{"formula": "4H-SiC", "sg": "P63mc", "case": "S on Si's site, 4H polytype, charge -1, spin 1/2, on the quasi-cubic site of Si, about Cs symmetry, nucleus: C with 4 Si at 1.88 to 1.89 Å, 2.96 Å from the atom with the most spin, mean of 2 alike", "xc": "DD-PBE0 on HSE06 geometries", "¹³C Fermi contact term a [MHz]": 20.7, "¹³C anisotropic hyperfine parameter b (A∥ = a + 2b) [MHz]": 0.30, "atomic spin population (Voronoi partitioning) [electrons]": 0.012}
{"formula": "cubic diamond (carbon)", "case": "substitutional gold impurity, charge -1, spin 1, about C3v symmetry, nucleus: C with 4 C at 1.50 to 1.57 Å, 2.57 Å from the atom with the most spin, mean of 6 alike", "xc": "DD-PBE0 on HSE06 geometries", "¹³C Fermi contact term a [MHz]": -5.72, "¹³C anisotropic hyperfine parameter b (A∥ = a + 2b) [MHz]": -0.52, "atomic spin population (Voronoi partitioning) [electrons]": 0.010}